1. MgO in Fm-3m, Re on Mg's site, charge +1, spin 1, about D4h symmetry, nucleus: O with 1 Re at 2.06 Å and 5 Mg at 2.14 to 2.17 Å, 2.06 Å from the atom with the most spin, mean of 2 alike: PBEsol on HSE06 geometries ¹⁷O isotropic hyperfine coupling constant -0.61 MHz, ¹⁷O dipolar hyperfine coupling T (A∥ = a_iso + 2T) 4.96 MHz, ¹⁷O quadrupole coupling constant -2.47 MHz, spin-up minus spin-down electron count in the atom's Voronoi cell 0.137 electrons
2. β-Ga2O3 in #12, germanium substitutional on gallium adjacent to a nitrogen substitutional on oxygen (GeGa–NO), charge +1, spin 1/2, on the Ga site with 4 O at a mean 1.84 Å and the O site with 3 Ga at a mean 1.87 Å, about C1 symmetry, nucleus: O with 3 Ga at 1.84 to 1.94 Å, 2.93 Å from the atom with the most spin: DD-PBE0 on HSE06 geometries ¹⁷O isotropic hyperfine coupling constant -4.62 MHz, ¹⁷O dipolar hyperfine coupling T (A∥ = a_iso + 2T) -4.81 MHz, ¹⁷O quadrupole coupling constant 6.16 MHz, spin-up minus spin-down electron count in the atom's Voronoi cell 0.026 electrons